Calculated properties

Ti2S3O (Amm2), +1.6% uniaxial strain along [010]; DFT (PBEsol); DOS at the Fermi level 0.076 states/eV per atom; strain energy per atom 2.397 meV/atom; uniaxial normal stress (compression negative) 3.104 GPa
BaSi (Cmcm, No. 63); AM05; DOS at the Fermi level 0.327 states/eV per atom
FeTi2S2Se2 (C2/m); r²SCAN+rVV10; DOS at the Fermi level 0.521 states/eV per atom
rock-salt VN (Fm-3m); DFT (PBE); DOS at the Fermi level 0.894 states/eV per atom; ⟨vF⟩ 4.306 10⁵ m/s